DFT results

Calculations on a free-standing (001) slab of polar orthorhombic (Pca21) ZrO2 with 4 cation layers (bare slab, polar direction along c, face labels follow the polarization of the bulk-truncated structure) with r2SCAN+rVV10 (remark: not checked against measurements; the film left that phase as it relaxed, and what it became depends on the search) yield a surface excess energy per unit area relative to the parent crystal, averaged over both sides of 1.723 J/m^2, a total energy relative to the bulk m-phase (P21/c) of 752.6 meV per cation and a vacuum level of the positively polarized surface relative to the negatively polarized surface of 0.00 eV.
Calculations on a free-standing (101) slab of polar orthorhombic (Pca21) HfO2 with 8 cation layers (uncapped film with its in-plane lattice relaxed, polar direction c, areas of the unrelaxed cut, sides named by that cut's polarization) with HSE06 on r2SCAN+rVV10 geometries (remark: not checked against measurements; the film left that phase as it relaxed, and what it became depends on the search) yield a surface excess energy per unit area relative to the parent crystal, averaged over both sides of 1.078 J/m^2, a total energy relative to the bulk m-phase (P21/c) of 378.5 meV per cation and a vacuum level of the positively polarized surface relative to the negatively polarized surface of -0.01 eV.
With LDA on r2SCAN+rVV10 geometries, we obtain for a free-standing (100) slab of polar orthorhombic (Pca21) Hf0.5Zr0.5O2 with 6 cation layers (polar axis ∥ c, alternating Hf/Zr planes, relaxed in-plane cell, as-cut areas, clean, +/− faces from as-cut P) (remark: not checked against measurements; the film left that phase as it relaxed, and what it became depends on the search) a surface excess energy per unit area relative to the parent crystal, averaged over both sides of 1.351 J/m^2, a total energy relative to the bulk m-phase (P21/c) of 401.8 meV per cation and a vacuum level of the positively polarized surface relative to the negatively polarized surface of 0.00 eV.